Relaxed structures from a DFT study of the gas-phase addition Ta((CH3)3CN)(N(CH3)2)3 + HCl → Ta((CH3)3CNH)(N(CH3)2)3Cl

They can include metastable forms and fragments. Learned potentials proposed many of the starting structures.

A free molecule (10 C, 1 Cl, 28 H, 4 N and 1 Ta atoms, singlet), relaxed in ωB97X-D3(BJ):
44
pbc="F F F"
Ta -0.658 0.159 0.629
C 2.457 -1.85 -0.039
H 2.568 -0.756 -0.064
H 3.287 -2.294 -0.612
H 2.544 -2.178 1.009
C 1.094 -2.26 -0.616
C 0.94 -3.786 -0.541
H -0.034 -4.096 -0.949
H 1.006 -4.134 0.503
H 1.733 -4.289 -1.117
C 0.989 -1.814 -2.077
H 1.146 -0.732 -2.164
H -0.008 -2.052 -2.48
H 1.747 -2.324 -2.693
N 0.015 -1.658 0.186
H -0.373 -2.331 0.836
C 1.017 0.528 3.081
H 2.049 0.912 3.183
H 1.066 -0.555 2.902
H 0.487 0.68 4.04
N 0.324 1.197 1.992
C 0.304 2.639 2.129
H -0.257 2.949 3.03
H 1.328 3.049 2.213
H -0.172 3.104 1.253
C 1.607 1.76 -0.742
H 2.277 1.31 -1.5
H 1.591 2.851 -0.93
H 2.043 1.582 0.248
N 0.267 1.198 -0.828
C -0.298 1.49 -2.139
H 0.358 1.12 -2.949
H -1.28 1.017 -2.256
H -0.409 2.582 -2.285
C -3.445 -0.298 -0.385
H -3.883 -0.123 -1.386
H -3.028 -1.314 -0.362
H -4.254 -0.254 0.367
N -2.414 0.683 -0.094
C -2.877 2.051 -0.189
H -3.68 2.255 0.544
H -2.053 2.754 0.004
H -3.276 2.272 -1.198
Cl -1.845 -1.041 2.445

The reactants' complex (10 C, 1 Cl, 28 H, 4 N and 1 Ta atoms, singlet), relaxed in ωB97X-D3(BJ):
44
pbc="F F F"
Ta 0.106 -0.452 0.444
C -1.811 1.508 -2.584
H -2.608 1.408 -1.83
H -2.02 2.403 -3.193
H -1.844 0.626 -3.241
C -0.442 1.622 -1.898
C -0.425 2.837 -0.959
H 0.55 2.914 -0.452
H -1.205 2.735 -0.188
H -0.603 3.771 -1.515
C 0.67 1.756 -2.949
H 0.681 0.881 -3.616
H 0.52 2.66 -3.563
H 1.652 1.829 -2.457
N -0.207 0.421 -1.113
C 2.767 -1.39 -0.872
H 2.369 -0.788 -1.698
H 2.862 -2.432 -1.227
H 3.779 -1.021 -0.619
N 1.887 -1.306 0.282
C 2.367 -2.09 1.409
H 2.424 -3.168 1.167
H 3.374 -1.758 1.724
H 1.703 -1.973 2.282
C -2.56 -1.96 -0.116
H -2.52 -2.993 -0.505
H -2.568 -1.277 -0.975
H -3.508 -1.84 0.442
N -1.421 -1.677 0.741
C -1.357 -2.559 1.896
H -2.266 -2.466 2.519
H -0.499 -2.304 2.541
H -1.254 -3.62 1.599
C 1.385 1.512 2.366
H 1.252 2.594 2.174
H 1.641 1.39 3.436
H 2.242 1.165 1.77
N 0.19 0.759 2.025
C -0.975 1.176 2.785
H -1.217 2.241 2.608
H -0.809 1.048 3.872
H -1.854 0.577 2.503
Cl -0.23 -1.928 -2.939
H -0.218 -0.832 -2.077

The reactants' complex (10 C, 1 Cl, 28 H, 4 N and 1 Ta atoms, singlet), relaxed in ωB97X-D3(BJ):
44
pbc="F F F"
Ta 0.06 -0.439 0.449
C -0.253 2.848 -1.047
H 0.734 2.886 -0.56
H -0.389 3.775 -1.627
H -1.023 2.81 -0.261
C -0.352 1.612 -1.951
C 0.761 1.644 -3.009
H 0.71 0.754 -3.654
H 1.748 1.662 -2.521
H 0.67 2.541 -3.644
C -1.73 1.566 -2.63
H -2.528 1.544 -1.87
H -1.881 2.453 -3.267
H -1.823 0.666 -3.256
N -0.193 0.418 -1.133
C 2.689 -1.548 -0.788
H 2.267 -1.061 -1.676
H 2.801 -2.624 -1.016
H 3.698 -1.133 -0.6
N 1.825 -1.343 0.362
C 2.334 -1.986 1.564
H 2.383 -3.085 1.455
H 3.351 -1.623 1.806
H 1.696 -1.757 2.434
C -2.653 -1.848 -0.105
H -2.628 -2.851 -0.569
H -2.682 -1.105 -0.912
H -3.58 -1.764 0.491
N -1.486 -1.632 0.735
C -1.381 -2.602 1.814
H -2.255 -2.542 2.49
H -0.484 -2.413 2.429
H -1.313 -3.636 1.43
C -0.955 1.075 2.942
H -0.622 0.95 3.991
H -1.318 2.114 2.83
H -1.803 0.397 2.768
N 0.123 0.786 2.014
C 1.284 1.64 2.205
H 1.711 1.513 3.218
H 1.028 2.708 2.075
H 2.071 1.391 1.476
Cl -0.341 -1.956 -2.861
H -0.272 -0.805 -2.022
